We ran r2SCAN+D3(BJ)-ATM+SOC on the (101) face of Nb-Pt compound Nb₂Pt [I4/mcm] (12.0-Å-thick slab) and found that its vacuum work function is 4.33 eV.
We ran r²SCAN on ordered Na₀.₇₅Li₀.₂₅O [Cm] and found that its CBM effective mass is 0.98 mₑ.
When the Fe-Co-Ni compound Fe₃CoNi₃ [R3m] is calculated with MACE-MPA-0 (machine-learned potential), the elastic stiffness constant C44 is 61.56 GPa, the Hill-averaged Poisson ratio is 0.324, the speed of sound (longitudinal, polycrystalline) is 5.671 km s⁻¹, the polycrystalline transverse sound velocity is 2.895 km s⁻¹ and the θ_D from elastic constants is 429.0 K.
When the Ti-Au-Al compound Ti₃AuAl₂ [P4/mmm] is calculated with r2SCAN+SOC, the mean atomic volume is 16.2 A^3/atom.
We ran r²SCAN on ordered Ta₁.₅Nb₀.₅Mo [P4/mmm] and found that its unit-cell edge length a is 3.229 Å, its lattice parameter c is 9.840 Å, its crystal density is 13.39 g/cm^3, its mean nearest-neighbor separation is 2.787 Å and its separation of the closest pair of atoms is 2.762 Å.
When the Au-Sn-Bi compound Au₂SnBi [P6̄m2] is calculated with HSE06 (remark: doubtful), the mean Fermi velocity ⟨v_F⟩ is 9.155 10⁵ m/s.
We ran GGA-PBEsol on Ru2Co4PtGeSi4 [I4mm] and found that its mean atomic volume is 11.7 A^3/atom.
We ran OFR2 on the (100) surface of Mg2Rh2Si [P4/mbm] (12.1 Å film) (remark: doubtful: it includes the strain energy of another functional's geometry) and found that its surface energy σ is 1.95 J/m2.
We ran SevenNet-l3i5 (machine-learned potential) on Pd4Cu3Sn2 [C2/m] and found that its mean atomic volume is 15.4 A^3/atom.
We ran LDA on a Cu atom occupying an Au lattice site in Ca-Au-Ag compound Ca₂AuAg [Fm3̄m] (1 out of 8) and found that its density of states within about 0.4 eV of the Fermi energy is 0.636 states/eV per atom.
We ran r2SCAN-L on the Y-Al compound YAl [Cmcm] and found that its calculated band-gap energy is 0.00 eV.
When the Co-Cu-Ag compound Co₇CuAg₂ [Amm2] is calculated with r²SCAN, the density of states within about 0.4 eV of the Fermi energy is 0.733 states/eV per atom, the electron spin polarization in an energy window around E_F is -66.46 %, the largest atomic spin magnetic moment is 1.971 μ_B and the enthalpy of mixing ΔH_mix from the Amm2 end members Co₇Ag₃ and Co₇Cu₃ is -18.59 meV atom⁻¹.